First-principles data

| compound | symmetry | theory | result |
|---|---|---|---|
| Sr11InP9 | Iba2 | r2SCAN+rVV10 shifted to the HSE06 gap | refractive index at long wavelengths 2.86; electronic permittivity 8.16; refractive index at 589 nm 3.56; birefringence at long wavelengths 0.047; birefringence at 589 nm 0.168; onset of direct absorption at 1 per μm 2.13 eV |
| La3Ni2Al2 | Pbcm | r²SCAN | resistivity times mean free path along worst axis 36.5 ×10⁻¹⁶ Ω m² |
| Sr2MgGa2 | C2/m | r²SCAN | elastic constant (C11) 36.6 GPa; elastic constant (C12) 29.5 GPa; elastic constant (C13) 24.6 GPa; elastic constant (C22) 66.1 GPa; elastic constant (C23) 14.1 GPa; elastic constant (C33) 68.1 GPa |
| BaCaZn2Sn2 | P-3m1 | r²SCAN | bulk modulus 42 GPa |